First-principles data

Q: What does N12 give for FePd8CuNi (space group Cm) (remark: doubtful: it includes the strain energy of another functional's geometry)?
A: The alloy formation enthalpy from the C2/m parent compounds FePd8Cu2 and FePd8Ni2 is 3.112 meV per atom.